| Crystal | Symmetry | System | Theory | Remark | Result |
|---|---|---|---|---|---|
| wurtzite AlN | P63mc | O on N's site next to a vacancy of N, charge -1, spin 1/2, about Cs symmetry, nucleus: O with 3 Al at 1.81 to 1.89 Å, part of the defect, 2.54 Å from the atom with the most spin | HSE06 | - | isotropic ¹⁷O hyperfine coupling a -1.79 MHz; axial ¹⁷O hyperfine coupling b (A∥ = a + 2b) -0.55 MHz; quadrupole coupling eQVzz/h of ¹⁷O 2.72 MHz; field-gradient asymmetry η 0.22; net spin on the atom (in its Voronoi cell) 0.010 electrons; net p spin on the atom (in its PAW sphere) 0.003 electrons |
| low quartz (O2Si) | - | Cu interstitial defect, charge 0, spin 1/2, about C2 symmetry, nucleus: O with 2 Si at 1.61 to 1.62 Å, 3.35 Å from the atom with the most spin, mean of 2 alike | DD-PBE0 on HSE06 geometries | this charge is never the stable one | isotropic ¹⁷O hyperfine coupling a -6.08 MHz; axial ¹⁷O hyperfine coupling b (A∥ = a + 2b) -0.73 MHz; quadrupole coupling eQVzz/h of ¹⁷O -5.57 MHz; net spin on the atom (in its Voronoi cell) 0.010 electrons |
| 4H-CSi | - | interstitial C complexed with an O interstitial defect, 4H polytype, charge +1, spin 1/2, about Cs symmetry, nucleus: O with 1 C at 1.46 Å and 2 Si at 1.67 to 1.74 Å, part of the defect, 2.18 Å from the atom with the most spin | r2SCAN on HSE06 geometries | in a test radical the isotropic part was over 25% off the all-electron value | isotropic ¹⁷O hyperfine coupling a 2.87 MHz; axial ¹⁷O hyperfine coupling b (A∥ = a + 2b) -0.36 MHz |
| monoclinic HfO2 | - | N-on-O substitution complexed with a Si-on-Hf substitution, charge +2, spin 1/2, on the O site with 3 Hf at a mean 2.08 Å, about C1 symmetry, nucleus: O with 1 Si at 1.71 Å and 2 Hf at 2.15 to 2.19 Å, 2.38 Å from the atom with the most spin | DD-PBE0 on HSE06 geometries | - | isotropic ¹⁷O hyperfine coupling a -23.6 MHz; axial ¹⁷O hyperfine coupling b (A∥ = a + 2b) -6.93 MHz; quadrupole coupling eQVzz/h of ¹⁷O -3.80 MHz; net spin on the atom (in its Voronoi cell) 0.040 electrons |
| anatase O2Ti | #141 | Fe-on-Ti substitution, charge -2, spin 2, about D2d symmetry, nucleus: O with 2 Ti at 1.83 to 1.91 Å and 1 Fe at 2.04 Å, 2.04 Å from the atom with the most spin, mean of 4 alike | r2SCAN on HSE06 geometries | in a test radical the isotropic part was over 25% off the all-electron value | isotropic ¹⁷O hyperfine coupling a -15.1 MHz; axial ¹⁷O hyperfine coupling b (A∥ = a + 2b) -1.74 MHz |
| wurtzite OZn | - | N interstitial defect, charge +2, spin 1/2, about Cs symmetry, nucleus: O with 4 Zn at 1.93 to 1.97 Å, 2.71 Å from the atom with the most spin, mean of 2 alike | r2SCAN on HSE06 geometries | this charge is never the stable one; in a test radical the isotropic part was over 25% off the all-electron value | isotropic ¹⁷O hyperfine coupling a -2.60 MHz; axial ¹⁷O hyperfine coupling b (A∥ = a + 2b) -1.59 MHz |
| monoclinic O2Zr | - | Ti-on-Zr substitution, charge -2, spin 1, about C1 symmetry, nucleus: O with 3 Zr at 2.11 to 2.19 Å and 1 Ti at 2.31 Å, 2.31 Å from the atom with the most spin | PBEsol on HSE06 geometries | - | isotropic ¹⁷O hyperfine coupling a 1.89 MHz; axial ¹⁷O hyperfine coupling b (A∥ = a + 2b) 0.61 MHz; quadrupole coupling eQVzz/h of ¹⁷O -0.99 MHz; net spin on the atom (in its Voronoi cell) 0.027 electrons |
| corundum (Al2O3) | - | Mg-on-Al substitution, charge +1, spin 1, about C1 symmetry, nucleus: O with 3 Al at 1.86 to 2.04 Å, 6.18 Å from the atom with the most spin | r2SCAN on HSE06 geometries | in a test radical the isotropic part was over 25% off the all-electron value | isotropic ¹⁷O hyperfine coupling a -36.0 MHz; axial ¹⁷O hyperfine coupling b (A∥ = a + 2b) -44.0 MHz |
| sinoite (N2OSi2) | - | O on the N site complexed with a N-site vacancy, charge +1, spin 1/2, about C1 symmetry, nucleus: O with 2 Si at 1.70 to 1.71 Å, part of the defect, 4.61 Å from the atom with the most spin | DD-PBE0 on HSE06 geometries | this charge is never the stable one | isotropic ¹⁷O hyperfine coupling a -32.3 MHz; axial ¹⁷O hyperfine coupling b (A∥ = a + 2b) -3.65 MHz; quadrupole coupling eQVzz/h of ¹⁷O 5.75 MHz; net spin on the atom (in its Voronoi cell) 0.030 electrons |
| monoclinic GaInO4Zn | #10 | Re-on-Ga substitution, Ga and Zn ordered in rows, charge +3, spin 1/2, about Cs symmetry, nucleus: O with 1 Re at 1.87 Å and 3 In at 2.34 to 2.38 Å, 1.87 Å from the atom with the most spin | DD-PBE0 on HSE06 geometries | - | isotropic ¹⁷O hyperfine coupling a -4.77 MHz; axial ¹⁷O hyperfine coupling b (A∥ = a + 2b) -15.5 MHz; quadrupole coupling eQVzz/h of ¹⁷O 2.60 MHz; net spin on the atom (in its Voronoi cell) 0.082 electrons |
| MgO | Fm-3m | vacancy of Mg, charge +1, spin 3/2, about C2v symmetry, nucleus: O with 5 Mg at 2.05 to 2.09 Å, 3.03 Å from the atom with the most spin, mean of 2 alike | PBEsol on HSE06 geometries | HSE06, which gave the structure, may spread the hole too far | isotropic ¹⁷O hyperfine coupling a -2.77 MHz; axial ¹⁷O hyperfine coupling b (A∥ = a + 2b) -6.00 MHz; quadrupole coupling eQVzz/h of ¹⁷O -1.44 MHz; net spin on the atom (in its Voronoi cell) 0.187 electrons |
| beta-Ga2O3 | #12 | O-site vacancy, charge +1, spin 1/2, on the O site with 3 Ga at a mean 1.91 Å, about Cs symmetry, nucleus: O with 3 Ga at 1.85 to 1.90 Å, 3.47 Å from the atom with the most spin, mean of 2 alike | DD-PBE0 on HSE06 geometries | this charge is never the stable one | isotropic ¹⁷O hyperfine coupling a -17.1 MHz; axial ¹⁷O hyperfine coupling b (A∥ = a + 2b) -2.17 MHz; quadrupole coupling eQVzz/h of ¹⁷O 7.01 MHz; net spin on the atom (in its Voronoi cell) 0.019 electrons |